{"compound": "NaBiW2S8", "space_group": "C2/m", "method": "DFT (PBEsol)", "mean electron mass [m_e]": 0.52}
{"compound": "MoCo", "space_group": "Pm-3m", "method": "r²SCAN+SOC", "remark": "not the ground state", "density of states within about 0.2 eV of the Fermi level [states/eV per atom]": 0.781, "largest spin moment on one atom [μB]": 1.793, "largest orbital moment on one atom, in size [μB]": 0.064}